[TM] B20 PdAl, Ni dopant on a Pd site, site fraction 1/16: density of states within about 0.4 eV of the Fermi level = 0.285 states/eV per atom
[DFT (r2SCAN)] NbRhCoGa (F-43m): density of states within about 0.4 eV of the Fermi level = 0.222 states/eV per atom, spin polarisation near the Fermi level = 82.44 %, largest spin moment on one atom = 1.677 μB
[PBEsol+D3(BJ)] AgSnSiAs3 (P1) (remark: doubtful: it includes the strain energy of another functional's geometry): formation energy = 0.08 eV per atom
[SG4] PtNi3Al6(11-20) (P3m1), film thickness 8.1 Å (remark: doubtful: it includes the strain energy of another functional's geometry): surface energy = 1.87 J/m²
[DFT (r2SCAN)] Cd5ZnS2Se4 (Cm), neutral Cd-site vacancy (site 3 of 5), 36-site supercell, all Δμ = 0 relative to the elemental phases: formation energy = 4.04 eV
[DFT (r2SCAN)] Ti8Sn (I4/mmm): lattice constant a = 8.952 Å, lattice constant c = 3.965 Å
[DFT (PBEsol)] SnSi13 (Imm2), neutral Si-site vacancy (site 4 of 7), 28-atom supercell: calculated gap between filled and empty levels = 0.000 eV
[r2SCAN+D3(BJ)-ATM] Al2NP (R3m), Sn dopant on a P site, site fraction 1/7: calculated gap between filled and empty levels = 0.037 eV